First-principles data

r2SCAN meta-GGA run on BaMgAl [Pnma] finished: average Bader volume of Ba = 31.3 Å3, average Bader volume of Mg = 12.8 Å3, average Bader volume of Al = 49.7 Å3
r2SCAN meta-GGA run on Nd5Pm3N8 [R-3m] finished: me* (DOS) = 0.37 m_e, electron effective density of states (Nc) at room temperature = 5.7e+18 cm⁻³, energy difference between the first and second conduction bands = 0.00 eV, hole effective mass = 0.44 m_e, m*_DOS,h = 1.2 m_e, effective DOS Nv (T = 300 K) = 3.4e+19 cm⁻³
r2SCAN+rVV10 run on Sr2Ca3As3 [P6_3/mcm] finished: Bader partial charge averaged over Sr sites = 1.35 e, Bader partial charge averaged over Ca sites = 1.31 e, Bader partial charge averaged over As sites = -2.12 e
r2SCAN meta-GGA run on TiVMnFe [F-43m] finished: Re εr at 633 nm wavelength = 0.48, Im(ε) at 633 nm = 20